{"formula": "Cl adsorbed on clean GaAs(110), coverage 8.9 nm⁻²", "case": "1.35 nm² supercell", "xc": "r2SCAN+rVV10", "remark": "a rebuilt layer, which a real surface needn't reach; this method missed its lab check on level shifts", "vacuum level offset between the modified and unmodified surfaces (modified minus unmodified), referenced to the bulk-like region of the slab [eV]": 1.32}